Calculated properties

tetragonal CrRh2Sn (P4/mmm, No. 123), nickel-for-chromium substitution (Ni(Cr)), substitution level 1/8 by MGGAC => density of states within about 0.4 eV of the Fermi level 0.599 states/eV per atom, spin polarisation near the Fermi level 39.03 %, net spin moment of the cell 26.12 μB, largest spin moment on one atom 3.558 μB
tetragonal Zr2WSi2 (P4/mbm, No. 127) by HISS => density of states within about 0.4 eV of the Fermi level 0.258 states/eV per atom
orthorhombic La2Ni4GeP3 (Cmm2, No. 35), antimony-for-phosphorus substitution (Sb(P)) (site 3 of 3), substitution level 1/9 by GAM => density of states within about 0.4 eV of the Fermi level 0.529 states/eV per atom
monoclinic Ca2Ta2O7 (C2/m, No. 12), (110) surface plane, film thickness 16.3 Å by PET-MAD-S 1.6 (machine-learned potential) => surface energy 0.89 J/m2